Simulation summary

Q: What does r²SCAN+rVV10 give for triclinic C₁₁H₉Cl₂NO₂ in P-1, #2?
A: The electrons per atom (filled shells, N 2p) is 3.2, the band centre from the valence band top (filled shells, N 2p) is -3.82 eV, the electrons per atom (filled shells, Cl 3p) is 5.1 and the band centre from the valence band top (filled shells, Cl 3p) is -3.15 eV.

Task: estimate the r²SCAN+U result for orthorhombic CrLa₂SbO₇ in Imma, #74.
Answer: electrons per atom (filled shells, La 5d) 1.1, band centre from the valence band top (filled shells, La 5d) -4.04 eV, electrons per atom (filled shells, La 4f) 0.2, band centre from the valence band top (filled shells, La 4f) -3.11 eV, electrons per atom (filled shells, Cr 3d) 4.0 and band centre from the valence band top (filled shells, Cr 3d) -2.42 eV

Q: What does r2SCAN meta-GGA give for hexagonal GaFe₃Zr₃Ge₂ in P-62m, #189?
A: The electrons per atom (filled shells, Zr 4d) is 3.2, the band centre from the Fermi level (filled shells, Zr 4d) is -2.17 eV, the electrons per atom (filled shells, Fe 3d) is 6.7, the band centre from the Fermi level (filled shells, Fe 3d) is -2.60 eV, the electrons per atom (filled shells, Ga 4s) is 1.2 and the band centre from the Fermi level (filled shells, Ga 4s) is -7.25 eV.

Q: What does r2SCAN meta-GGA give for trigonal TiHfCSe in P-3m1, #164?
A: The electrons per atom (filled shells, Hf 5d) is 3.0, the electrons per atom (filled shells, Ti 3d) is 2.8, the band centre from the Fermi level (filled shells, Ti 3d) is -2.77 eV, the electrons per atom (filled shells, C 2p) is 3.4, the band centre from the Fermi level (filled shells, C 2p) is -3.71 eV and the electrons per atom (filled shells, Se 4p) is 4.6.

Q: What does r2SCAN meta-GGA give for Eu2V2O7 in C2/m?
A: The electrons per atom (filled shells, O 2p) is 4.8 and the band centre from the Fermi level (filled shells, O 2p) is -5.17 eV.

Task: estimate the r2SCAN meta-GGA result for tetragonal Al₄AuPt₃Y₂ in P-4m2, #115.
Answer: electrons per atom (filled shells, Y 4d) 1.9, band centre from the Fermi level (filled shells, Y 4d) -2.47 eV, electrons per atom (filled shells, Pt 5d) 9.1, band centre from the Fermi level (filled shells, Pt 5d) -3.86 eV, electrons per atom (filled shells, Au 5d) 9.6 and band centre from the Fermi level (filled shells, Au 5d) -5.62 eV

Task: estimate the r2SCAN meta-GGA result for orthorhombic Zn₃RuCa in Cmcm, #63.
Answer: electrons per atom (filled shells, Ru 4d) 7.8, band centre from the Fermi level (filled shells, Ru 4d) -2.42 eV, electrons per atom (filled shells, Zn 3d) 10 and band centre from the Fermi level (filled shells, Zn 3d) -7.53 eV

Q: What does r2SCAN meta-GGA give for GdAu2(SO4)4 in C2/m?
A: The electrons per atom (filled shells, S 3p) is 1.2, the band centre from the valence band top (filled shells, S 3p) is -7.83 eV, the electrons per atom (filled shells, O 2p) is 4.8 and the band centre from the valence band top (filled shells, O 2p) is -4.66 eV.